First-principles data

Compound	Space group	Method	Remark	Deinsertion voltage for the most easily removed lithium atom [V]	Binding energy of the most weakly bound Li atom [eV]
LiGeBO₄	No. 82	r2SCAN	may include the filling of a band	6.10	6.10